Calculated properties

Zn2AlSbSe2 in Imm2
functional: a calculation of effective masses (r2SCAN on HSE06's structure, without spin-orbit coupling)
hole effective mass in the lightest direction: 0.14 m_e
VB1–VB2 splitting at the VBM: 0.43 eV
smallest vertical gap to the next band up among states near the conduction band edge: 1.56 eV
smallest energy separation to the next band among states near the valence band maximum: 0.34 eV
average effective mass of the heavier carrier (r2SCAN): 0.37 m_e

Na$_{2}$Ca$_{3}$AuSb$_{3}$ in Amm2
functional: a calculation of effective masses (r2SCAN on HSE06's structure, without spin-orbit coupling)
hole effective mass in the lightest direction: 0.19 m_e
m$_{h}$* along the heaviest direction: 1.00 m_e
VB1–VB2 splitting at the VBM: 0.85 eV
smallest vertical gap to the next band up among states near the conduction band edge: 1.00 eV
smallest energy separation to the next band among states near the valence band maximum: 0.23 eV
average effective mass of the heavier carrier (r2SCAN): 0.37 m_e

Cd$_{2}$BeO$_{3}$ in Cmc2$_{1}$
functional: a calculation of effective masses (r2SCAN on HSE06's structure, without spin-orbit coupling)
hole effective mass in the lightest direction: 0.79 m_e
m$_{h}$* along the heaviest direction: 7.31 m_e
VB1–VB2 splitting at the VBM: 0.02 eV
smallest vertical gap to the next band up among states near the conduction band edge: 3.90 eV
smallest energy separation to the next band among states near the valence band maximum: 0.00 eV
average effective mass of the heavier carrier (r2SCAN): 1.62 m_e

barium cadmium tungsten oxide Ba2CdWO6 in #87
functional: a calculation of effective masses (r2SCAN on HSE06's structure, without spin-orbit coupling)
hole effective mass in the lightest direction: 0.99 m_e
m$_{h}$* along the heaviest direction: 1.02 m_e
VB1–VB2 splitting at the VBM: 0.34 eV
smallest vertical gap to the next band up among states near the conduction band edge: 0.42 eV
smallest energy separation to the next band among states near the valence band maximum: 0.00 eV

AuAlO$_{2}$ in I-4m2
functional: r2SCAN
hole effective mass in the lightest direction: 0.81 m_e
VB1–VB2 splitting at the VBM: 1.41 eV
smallest vertical gap to the next band up among states near the conduction band edge: 3.10 eV
smallest r²SCAN direct gap between the top two valence bands near the band edge: 1.39 eV

YAgO$_{2}$ in P6$_{3}$/mmc
functional: a calculation of effective masses (r2SCAN on HSE06's structure, without spin-orbit coupling)
hole effective mass in the lightest direction: 1.23 m_e
m$_{h}$* along the heaviest direction: 2.02 m_e
VB1–VB2 splitting at the VBM: 0.49 eV
smallest vertical gap to the next band up among states near the conduction band edge: 1.38 eV
smallest energy separation to the next band among states near the valence band maximum: 0.19 eV
energy of the lowest opposite-spin conduction state above the conduction band minimum: 0.00 eV

Tl$_{4}$WO$_{5}$ in I4
functional: a calculation of effective masses (r2SCAN on HSE06's structure, without spin-orbit coupling)
hole effective mass in the lightest direction: 0.99 m_e
m$_{h}$* along the heaviest direction: 1.41 m_e
VB1–VB2 splitting at the VBM: 0.75 eV
smallest vertical gap to the next band up among states near the conduction band edge: 0.36 eV
smallest energy separation to the next band among states near the valence band maximum: 0.53 eV

zinc antimonate in P-31m
functional: a calculation of effective masses (r2SCAN on HSE06's structure, without spin-orbit coupling)
hole effective mass in the lightest direction: 1.44 m_e
m$_{h}$* along the heaviest direction: 11.62 m_e
VB1–VB2 splitting at the VBM: 0.57 eV
smallest vertical gap to the next band up among states near the conduction band edge: 4.09 eV
smallest energy separation to the next band among states near the valence band maximum: 0.19 eV

CuGa$_{2}$Si$_{2}$As$_{5}$ in C2
functional: r2SCAN
hole effective mass in the lightest direction: 0.13 m_e
m$_{h}$* along the heaviest direction: 1.77 m_e
hole DOS mass: 0.47 m_e
VB1–VB2 splitting at the VBM: 0.20 eV
smallest energy separation to the next band among states near the valence band maximum: 0.14 eV
abs(E$_{v}$↑ − E$_{v}$↓): 0.00 eV

lead metagermanate in R-3
functional: a calculation of effective masses (r2SCAN on HSE06's structure, without spin-orbit coupling)
hole effective mass in the lightest direction: 0.68 m_e
m$_{h}$* along the heaviest direction: 1.55 m_e
VB1–VB2 splitting at the VBM: 0.82 eV
smallest vertical gap to the next band up among states near the conduction band edge: 0.73 eV
smallest energy separation to the next band among states near the valence band maximum: 0.64 eV

FeOCl-type zirconium nitride bromide
functional: r2SCAN+D4
hole effective mass in the lightest direction: 0.41 m_e
m$_{h}$* along the heaviest direction: 14.77 m_e
VB1–VB2 splitting at the VBM: 0.50 eV
avg. intralayer electron eff. mass: 0.35 m_e

tellurium(IV) oxide in P2$_{1}$/c
functional: a calculation of effective masses (r2SCAN on HSE06's structure, without spin-orbit coupling)
hole effective mass in the lightest direction: 0.799 m_e
m$_{h}$* along the heaviest direction: 3.062 m_e
VB1–VB2 splitting at the VBM: 0.29 eV

Tl4V2O7 in R-3m
functional: r2SCAN
hole effective mass in the lightest direction: 0.48 m_e
m$_{h}$* along the heaviest direction: 4.11 m_e
hole DOS mass: 0.81 m_e
VB1–VB2 splitting at the VBM: 0.54 eV
smallest energy separation to the next band among states near the valence band maximum: 0.44 eV
abs(E$_{v}$↑ − E$_{v}$↓): 0.00 eV

CaCdSn$_{2}$O$_{6}$ in Imm2
functional: a calculation of effective masses (r2SCAN on HSE06's structure, without spin-orbit coupling)
hole effective mass in the lightest direction: 1.83 m_e
m$_{h}$* along the heaviest direction: 10.09 m_e
VB1–VB2 splitting at the VBM: 0.32 eV
smallest r2SCAN-calculated vertical energy difference between the electron band and the next band near the CB edge: 2.88 eV
smallest energy separation to the next band among states near the valence band maximum: 0.02 eV

GaSbO4 in P21/c
functional: a calculation of effective masses (r2SCAN on HSE06's structure, without spin-orbit coupling)
hole effective mass in the lightest direction: 1.32 m_e
m$_{h}$* along the heaviest direction: 2.08 m_e
VB1–VB2 splitting at the VBM: 0.61 eV
smallest r2SCAN-calculated vertical energy difference between the electron band and the next band near the CB edge: 4.01 eV
smallest energy separation to the next band among states near the valence band maximum: 0.49 eV

delafossite CuScO2 in R-3m
functional: a calculation of effective masses (r2SCAN on HSE06's structure, without spin-orbit coupling)
hole effective mass in the lightest direction: 1.73 m_e
m$_{h}$* along the heaviest direction: 6.03 m_e
VB1–VB2 splitting at the VBM: 0.65 eV
smallest vertical gap to the next band up among states near the conduction band edge: 1.38 eV
smallest energy separation to the next band among states near the valence band maximum: 0.55 eV

cadmium metagermanate ilmenite in R-3
functional: r2SCAN
hole effective mass in the lightest direction: 2.31 m_e
m$_{h}$* along the heaviest direction: 3.94 m_e
VB1–VB2 splitting at the VBM: 0.34 eV
smallest vertical gap to the next band up among states near the conduction band edge: 4.17 eV
smallest energy separation to the next band among states near the valence band maximum: 0.00 eV

SrCdSn$_{2}$O$_{6}$ in C2/m
functional: a calculation of effective masses (r2SCAN on HSE06's structure, without spin-orbit coupling)
hole effective mass in the lightest direction: 1.60 m_e
m$_{h}$* along the heaviest direction: 29.56 m_e
VB1–VB2 splitting at the VBM: 0.42 eV
smallest vertical gap to the next band up among states near the conduction band edge: 3.74 eV
smallest energy separation to the next band among states near the valence band maximum: 0.11 eV

Li$_{3}$AuS$_{2}$ in Ibam
functional: a calculation of effective masses (r2SCAN on HSE06's structure, without spin-orbit coupling)
hole effective mass in the lightest direction: 0.22 m_e
m$_{h}$* along the heaviest direction: 1.32 m_e
VB1–VB2 splitting at the VBM: 0.40 eV
smallest vertical gap to the next band up among states near the conduction band edge: 0.60 eV
smallest energy separation to the next band among states near the valence band maximum: 0.32 eV

Zn$_{2}$Sb$_{3}$I in C2/c
functional: a calculation of effective masses (r2SCAN on HSE06's structure, without spin-orbit coupling)
hole effective mass in the lightest direction: 0.36 m_e
m$_{h}$* along the heaviest direction: 3.25 m_e
VB1–VB2 splitting at the VBM: 0.72 eV
smallest vertical gap to the next band up among states near the conduction band edge: 0.57 eV
smallest energy separation to the next band among states near the valence band maximum: 0.19 eV
average effective mass of the heavier carrier (r2SCAN): 0.70 m_e

TlAuO$_{2}$ in Cmcm
functional: r2SCAN
hole effective mass in the lightest direction: 0.78 m_e
VB1–VB2 splitting at the VBM: 0.36 eV
smallest vertical gap to the next band up among states near the conduction band edge: 0.00 eV
smallest r²SCAN direct gap between the top two valence bands near the band edge: 0.30 eV

Cs$_{2}$Al$_{2}$As$_{2}$O$_{7}$ in P-3m1
functional: a calculation of effective masses (r2SCAN on HSE06's structure, without spin-orbit coupling)
hole effective mass in the lightest direction: 5.72 m_e
VB1–VB2 splitting at the VBM: 0.04 eV
smallest vertical gap to the next band up among states near the conduction band edge: 0.84 eV
smallest energy separation to the next band among states near the valence band maximum: 0.00 eV

Mg$_{4}$ZnO$_{5}$ in I4/mmm
functional: a calculation of effective masses (r2SCAN on HSE06's structure, without spin-orbit coupling)
hole effective mass in the lightest direction: 0.58 m_e
VB1–VB2 splitting at the VBM: 0.73 eV
smallest vertical gap to the next band up among states near the conduction band edge: 2.36 eV
smallest energy separation to the next band among states near the valence band maximum: 0.59 eV

Na$_{3}$La$_{3}$Sn$_{2}$Se$_{8}$ in R3m
functional: r2SCAN
hole effective mass in the lightest direction: 0.21 m_e
m$_{h}$* along the heaviest direction: 0.22 m_e
hole DOS mass: 0.20 m_e
VB1–VB2 splitting at the VBM: 1.51 eV
smallest energy separation to the next band among states near the valence band maximum: 1.40 eV
abs(E$_{v}$↑ − E$_{v}$↓): 0.00 eV